{"compound": "near-interface oxygen vacancy in a-La2O3/a-SiO2", "system": "4.0 Å into the amorphous La2O3 from interface 2, at a site bonded to 4 La", "method": "TASK", "remark": "one site in one model; shallow levels aren't counted; the defect moves or rebonds away from this site; a lower structure may be missing", "q(EF = E_VBM), a-La2O3 [e]": 2, "stable charge state with the Fermi level at the conduction band minimum of a-La2O3 [e]": -2}